Crystal	Symmetry	Functional	Result
orthorhombic Na<sub>2</sub>PtO<sub>2</sub> (001)/tetragonal BaTiO<sub>3</sub> (110) interface	-	r2SCAN+rVV10	work of separation 0.751 J/m²; shortest distance across 2.23 Å; interface dipole -1.19 eV
AlO<sub>6</sub>SbSr<sub>2</sub>	Fm-3m, No. 225	DD-RSH-CAM with spin-orbit coupling	computed excess of the least direct gap over the band gap by DD-RSH-CAM 0.00 eV
P21/c Ba3As14(010) on R-3m B(11-20), fit 2	-	r2SCAN+rVV10 with HSE06 band edges	valence offset (film less substrate) -0.926 eV; conduction offset (film less substrate) -1.22 eV
hexagonal MoTe<sub>2</sub> (0001) covered by cubic MgRh<sub>2</sub>O<sub>4</sub> (111)	-	r2SCAN+rVV10 with HSE06 band edges	valence offset (film less substrate) -0.565 eV; conduction offset (film less substrate) 1.34 eV